transition-state theory on ωB97M-V//r2SCAN+rVV10 gives the reaction O-H* + Ge2H6 → O-GeH3* + GeH4 on amorphous HfO2 with 6.7 OH per nm² (1.19 nm² cell, gas at 10 Pa) (remark: r2SCAN+rVV10 missed its lab check on sticking probabilities; a higher saddle may lie on the way; an approximate top, which may be no true saddle; one patch of a glass that a learned potential made) a log10 of the net rate per site in s⁻¹, ignoring competing reactions (150 °C) of -5.9, a log10 of the net rate per site in s⁻¹, ignoring competing reactions (250 °C) of -4.9, a log10 of the net rate per site in s⁻¹, ignoring competing reactions (350 °C) of -4.2 and a log10 of the net rate per site in s⁻¹, ignoring competing reactions (450 °C) of -3.6. transition-state theory on rev-vdW-DF2//r2SCAN+rVV10 gives the reaction O-H* + HfCp(NMe2)3 → O-Hf(C5H5)(NMe2)2* + HNMe2 (HfCp(NMe2)3 = (cyclopentadienyl)tris(dimethylamido)hafnium) on hydroxylated rutile SnO2(110) carrying 4.7 terminal OH per nm² and 4.7 bridging OH per nm² (1.29 nm² periodic slab, gas held at 10 Pa) (remark: this method missed its lab check on sticking probabilities; an upper limit; no saddle was found; sensitive to the slab's thickness) a log10 of the reaction probability per collision (250 °C) of 0.0. transition-state theory on rev-vdW-DF2//r2SCAN+rVV10 predicts that bis(ethylcyclopentadienyl)ruthenium adsorbed on a full inhibitor layer of p-toluidine (bound by toluidine → C7H8N* + ½ H2; 1.9 per nm²), less one molecule per cell, on bare Ru(0001) (1.57 nm² cell) (remark: not checked against measurements; with estimated vibrations) has a Arrhenius activation energy of molecular desorption (250 °C) of 2.21 eV, a log10 of the rate constant of molecular desorption in s⁻¹ (150 °C) of -7.8, a log10 of the rate constant of molecular desorption in s⁻¹ (250 °C) of -2.8 and a log10 of the rate constant of molecular desorption in s⁻¹ (350 °C) of 0.6. transition-state theory on rev-vdW-DF2//r2SCAN+rVV10 gives the reaction Mo(CO)6 → MoC6O6* (in which the surface's O-H bond parts) on hydroxylated wurtzite ZnO(0001), with 5.6 bridging OH per nm² (1.08 nm² cell, gas at 10 Pa) (remark: this method missed its lab check on sticking probabilities; the polar slab has an unscreened field) a Arrhenius activation energy of the reaction from the adsorbed state (250 °C) of 0.23 eV, a log10 of the rate constant of the reaction from the adsorbed state in s⁻¹ (250 °C) of 9.8, a log10 of the reverse rate constant in s⁻¹ (250 °C) of 3.9 and a log10 of the forward rate per site in s⁻¹, ignoring the reverse reaction (250 °C) of -0.9. r2SCAN+rVV10 gives H2 adsorbed on β-Si3N4(0001) with 6.0 OH and 6.0 NH per nm², carrying the product of O-H* + Ru(PhEt)(Et-chd) → O-Ru(PhEt)(Et-chd·H)* (1.50 nm² cell) (remark: the slab has a lower form) a shortest distance from the molecule's H to the surface's O of 2.59 Å and a net Bader charge of the adsorbed molecule of 0.00 e. HSE06-D3(BJ)//r2SCAN+rVV10 gives the reaction Ge-H* + Ru(dmbd)(CO)3 → Ge-Ru(CO)3(dmbd·H)* (Ru(dmbd)(CO)3 = tricarbonyl(2,3-dimethylbutadiene)ruthenium) on Si0.5Ge0.5(100)-2×1 surface with one hydrogen atom bonded to each end of every dimer (slab cell with a surface area of 1.22 nm²) (remark: r2SCAN+rVV10 missed its lab check on barriers; one random arrangement of the alloy; the saddle may be that of another motion) an activation barrier (from the adsorbed state) of 1.38 eV and a transition-state energy (relative to the separated reactants) of 0.68 eV. transition-state theory on r2SCAN+rVV10 predicts that the reaction Ru(EtCp)2 → C14H17Ru* + H* (by C-H scission; Ru(EtCp)2 = bis(ethylcyclopentadienyl)ruthenium) at a full inhibitor layer of (dimethylamino)trimethylsilane (bound by SiMe3(NMe2) → SiC5H14N* + ½ H2; 2.0 per nm²) on clean rhodium (111) surface (0.99 nm² periodic slab, gas held at 10 Pa) (remark: not checked against measurements; assumes that the H is carried off; crowded by its periodic images; r2SCAN+rVV10's magnetism here may be an artefact; with estimated vibrations) has a log10 of the net rate per site in s⁻¹, ignoring competing reactions (150 °C) of 0.4, a log10 of the net rate per site in s⁻¹, ignoring competing reactions (250 °C) of 0.1 and a log10 of the net rate per site in s⁻¹, ignoring competing reactions (350 °C) of -0.1. optB88-vdW//r2SCAN+rVV10 gives the reaction HfCl4 → HfCl3* + Cl* at a full inhibitor layer of (dimethylamino)trimethylsilane (bound by SiMe3(NMe2) → SiC4H12N* + CH3*; 1.1 per nm²) on bare WC(0001), ending in W (0.88 nm² cell) (remark: not checked against measurements) a transition-state energy (relative to the separated reactants) of -1.72 eV, an activation barrier (from the adsorbed state) of 0.12 eV and a reaction energy (from the separated reactants to the adsorbed products) of -1.71 eV. transition-state theory on HSE06-D3(BJ)//r2SCAN+rVV10 predicts that the reaction O-H* + MoCl5 → O-MoCl4* + HCl at a full inhibitor layer of (dimethylamino)dimethyl(octyl)silane (bound by SiMe2(nOct)(NMe2) + H* → SiC10H23* + C2H7N; 2.8 per nm²) on OH-terminated amorphous SiO2 (4.1 OH nm⁻²) (1.45 nm² periodic slab, gas held at 10 Pa) (remark: not checked against measurements; a higher saddle may lie on the way; an unconfirmed saddle; one patch of a glass that a learned potential made; the slab has a lower form; with estimated vibrations) has a log10 of the rate constant of the reaction from the adsorbed state in s⁻¹ (400 °C) of -13.7. transition-state theory on HSE06-D3(BJ)//r2SCAN+rVV10 gives the reaction Hf(OtBu)4 → Hf(OtBu)3* + OtBu* (Hf(OtBu)4 = tetrakis(tert-butoxo)hafnium) on amorphous Al2O3 with no terminating surface groups (1.11 nm² periodic slab, gas held at 10 Pa) (remark: r2SCAN+rVV10 missed its lab check on sticking probabilities; an upper limit; crowded by its periodic images; no saddle was found; one patch of a glass that a learned potential made) a log10 of the net rate per site in s⁻¹, ignoring competing reactions (150 °C) of 4.1, a log10 of the net rate per site in s⁻¹, ignoring competing reactions (250 °C) of 4.0, a log10 of the net rate per site in s⁻¹, ignoring competing reactions (350 °C) of 4.0 and a log10 of the net rate per site in s⁻¹, ignoring competing reactions (450 °C) of 4.0. r2SCAN+rVV10 gives the reaction Ta(NtBu)(NMe2)3 → C10H26N4Ta* + H* (by C-H scission; Ta(NtBu)(NMe2)3 = (tert-butylimido)tris(dimethylamido)tantalum) at a full inhibitor layer of butanethiol (bound by BuSH → C4H9S* + ½ H2; 5.9 per nm²), less one molecule per cell, on clean molybdenum (110) surface (slab cell with a surface area of 1.54 nm²) (remark: not checked against measurements; from a constrained structure, not a true saddle) a transition-state energy (relative to the separated reactants) of 2.64 eV and a shift of the transition-state energy by the inhibitor (inhibited less uninhibited surface, each at its best site) of 6.14 eV. transition-state theory on r2SCAN+rVV10 gives HfCl4 adsorbed on a full inhibitor layer of isopropanol (bound by iPrOH → C3H7O* + ½ H2; 3.4 per nm²), less one molecule per cell, on clean copper (111) surface (1.48 nm² periodic slab, gas held at 10 Pa) (remark: not checked against measurements; with estimated vibrations) a log10 of the equilibrium fractional coverage by the intact molecule, ignoring reactions (250 °C) of -2.9. optB88-vdW//r2SCAN+rVV10 predicts that tricarbonyl(trimethylenemethane)ruthenium adsorbed on a full inhibitor layer of aniline (bound by aniline + OH* → C6H6N* + H2O; 3.3 per nm²) on La2O3(0001) (hexagonal, hydroxylated, 10.0 OH/nm²) (slab cell with a surface area of 1.20 nm²) (remark: not checked against measurements; includes a rearrangement of the surface; the slab has a lower form; the surface has many forms, and lower ones may exist) has a molecular adsorption energy (negative if bound) of -0.92 eV. transition-state theory on rev-vdW-DF2//r2SCAN+rVV10 predicts that the reaction C6H17N2Si* + H2O → SiMe2(NMe2)2 + OH* at a full inhibitor layer of bis(dimethylamino)dimethylsilane (bound by SiMe2(NMe2)2 → SiC6H17N2* + ½ H2; 1.2 per nm²) on clean platinum (111) surface (1.67 nm² periodic slab, gas held at 10 Pa) (remark: r2SCAN+rVV10 missed its lab check on layers' densities and losses) has a Arrhenius activation energy of the reaction from the adsorbed state (250 °C) of 1.60 eV, a log10 of the rate constant of the reaction from the adsorbed state in s⁻¹ (250 °C) of -4.4, a log10 of the reverse rate constant in s⁻¹ (250 °C) of 5.1, a Arrhenius activation energy of desorption of the gaseous product (250 °C) of 1.14 eV, a log10 of the rate constant of desorption of the gaseous product in s⁻¹ (250 °C) of 10.3 and a log10 of the reaction probability per collision (250 °C) of -15.0. r2SCAN+rVV10 gives the reaction Mo(cht)(CO)3 → Mo(cht)(CO)2* + CO* (Mo(cht)(CO)3 = tricarbonyl(cycloheptatriene)molybdenum) at a full inhibitor layer of butanal (bound by butanal → C4H7O* + ½ H2; 4.0 per nm²), less one molecule per cell, on clean tungsten (110) surface (slab cell with a surface area of 1.48 nm²) (remark: not checked against measurements; a spectator ligand has slipped on or left its metal; the inhibitors move aside, over an unknown barrier) a reaction energy (from the separated reactants to the adsorbed products) of -3.33 eV. transition-state theory on rev-vdW-DF2//r2SCAN+rVV10 gives tricarbonyl(trimethylenemethane)ruthenium adsorbed on a full inhibitor layer of dichlorodimethylsilane (bound by SiMe2Cl2 → SiC2H6Cl* + Cl*; 1.7 per nm²) on bare TiN(100) surface (slab cell with a surface area of 1.78 nm²) (remark: not checked against measurements; its electronic state is in doubt; with estimated vibrations) a Arrhenius activation energy of molecular desorption (250 °C) of 0.89 eV, a log10 of the rate constant of molecular desorption in s⁻¹ (150 °C) of 6.9, a log10 of the rate constant of molecular desorption in s⁻¹ (250 °C) of 8.9 and a log10 of the rate constant of molecular desorption in s⁻¹ (350 °C) of 10.3. transition-state theory on rev-vdW-DF2//r2SCAN+rVV10 predicts that the reaction Hf(NO3)4 → Hf(NO3)3* + NO3* on wurtzite CoO(0001) with 5.7 bridging OH per nm² (a model of cobalt's native oxide) (1.40 nm² cell, gas at 10 Pa) (remark: this method missed its lab check on sticking probabilities; a lower path may exist; includes a rearrangement of the surface; the adsorbed molecule has a nearly broken bond; the product can fall back, so it assumes a further step that takes 1 s; this method nearly closes the oxide's gap) has a log10 of the net rate per site in s⁻¹, ignoring competing reactions (150 °C) of 1.5, a log10 of the net rate per site in s⁻¹, ignoring competing reactions (250 °C) of 2.6, a log10 of the net rate per site in s⁻¹, ignoring competing reactions (350 °C) of 2.2 and a log10 of the net rate per site in s⁻¹, ignoring competing reactions (450 °C) of 1.9. r2SCAN+rVV10 predicts that the reaction aniline → NHPh* + H* (by N-H scission) on bare CoSi2(111), ending in a Si-Co-Si trilayer (1.10 nm² cell) has a Bader charge of the reacting Co atom at the transition state of -1.08 e, a Bader charge of the reacting N atom at the transition state of -1.42 e and a Bader charge of the reacting H atom at the transition state of 0.14 e. transition-state theory on r2SCAN+rVV10 gives the reaction [C5H4N]* + HfCl4 → Cl* + [C5H4N]HfCl3* at a full inhibitor layer of pyridine (bound by pyridine → C5H4N* + H*; 3.8 per nm²), less one molecule per cell, on bare TiSi2 (C54) (001) (1.57 nm² periodic slab, gas held at 10 Pa) (remark: not checked against measurements; a lower path may exist; from a constrained structure, not a true saddle; the product can fall back, so it assumes a further step that takes 1 s; the slab has a lower form; the top may be a constrained point on the way into the layer; with estimated vibrations) a log10 of the net rate per site in s⁻¹, ignoring competing reactions (150 °C) of -22.9, a log10 of the net rate per site in s⁻¹, ignoring competing reactions (250 °C) of -18.5 and a log10 of the net rate per site in s⁻¹, ignoring competing reactions (350 °C) of -15.6. HSE06-D3(BJ)//r2SCAN+rVV10 predicts that tricarbonyl(trimethylenemethane)ruthenium adsorbed on a full inhibitor layer of 3-hexyne (bound by hexyne + H* → C6H11*; 2.7 per nm²), less one molecule per cell, on a-WO3 surface (4.1 OH nm⁻²) representing the native oxide of tungsten (slab cell with a surface area of 1.46 nm²) (remark: not checked against measurements; one patch of a glass that a learned potential made) has a molecular adsorption energy (negative if bound) of -0.74 eV. r2SCAN+rVV10 predicts that tricarbonyl(2,3-dimethylbutadiene)ruthenium adsorbed on bare NiAl(110) surface (slab cell with a surface area of 0.92 nm²) (remark: the adsorbed molecule has a nearly broken bond) has a change in the cell's dipole moment on adsorption (positive if its positive end points outward) of 0.68 e Å, a change in work function on adsorption of -1.33 eV, a zero-point correction to the adsorption energy of -0.01 eV and a harmonic entropy of adsorption (250 °C, 1 bar) of -230 J/(mol K). r2SCAN+rVV10 gives the reaction MoO2(acac)* + H2 → MoHO(OH)(acac)* on hydroxylated monoclinic ZrO2(-111), with 4.5 bridging OH per nm², carrying the product of O-H* + MoO2(acac)2 → O-MoO2(acac)* + Hacac (1.33 nm² cell) a length of the new H-O bond in the product of 0.96 Å and a length of the new Mo-H bond in the product of 1.71 Å. transition-state theory on optB88-vdW//r2SCAN+rVV10 predicts that the reaction Ru(PhEt)(Et-chd) → Ru(PhEt)* + Et-chd (Ru(PhEt)(Et-chd) = (1-ethyl-1,4-cyclohexadiene)(ethylbenzene)ruthenium) on OH-terminated amorphous InGaZnO4 (6.9 OH nm⁻²) (1.16 nm² periodic slab, gas held at 10 Pa) (remark: r2SCAN+rVV10 missed its lab check on sticking probabilities; a lower path may exist; one patch of a glass that a learned potential made; the saddle may be that of another motion; the slab has a lower form; with estimated vibrations) has a log10 of the reverse rate constant in s⁻¹ (250 °C) of 3.1 and a log10 of the reaction probability per collision (250 °C) of -7.5. transition-state theory on optB88-vdW//r2SCAN+rVV10 predicts that the reaction Si-H* + MoCl5 → Si-Cl* + MoHCl4 on Si(110), with one H on each top Si atom (1.25 nm² cell, gas at 10 Pa) (remark: r2SCAN+rVV10 missed its lab check on sticking probabilities) has a log10 of the net rate per site in s⁻¹, ignoring competing reactions (150 °C) of -4.5, a log10 of the net rate per site in s⁻¹, ignoring competing reactions (250 °C) of -3.7, a log10 of the net rate per site in s⁻¹, ignoring competing reactions (350 °C) of -3.2 and a log10 of the net rate per site in s⁻¹, ignoring competing reactions (450 °C) of -2.8.